| compound | space group | method | result |
|---|---|---|---|
| NaLiV2O6 | No. 15 | PBEsol | computed bandgap energy 3.09 eV |
| Ru4Rh | No. 139 | PET-OMat-S (machine-learned potential) | E_f 0.08 eV per atom |